Computed values

r2SCAN gives cubic AgSbF₆ (space group No. 206) an EFG V_zz (Ag) of 6.14 ×10²¹ V/m², a quadrupole asymmetry parameter for silver of 0.00, an EFG V_zz (Sb) of -0.64 ×10²¹ V/m², a quadrupole asymmetry parameter for antimony of 0.00, a magnitude of C_Q(Sb) of 8.35 MHz and a max. NQR freq. (Sb) of 2.51 MHz.
r2SCAN predicts that Ba2AlSn2F11 (space group P32) has an EFG V_zz (Al) of 0.77 ×10²¹ V/m², a quadrupole asymmetry parameter for aluminum of 0.73, a magnitude of C_Q(Al) of 2.73 MHz and a max. NQR freq. (Al) of 0.754 MHz.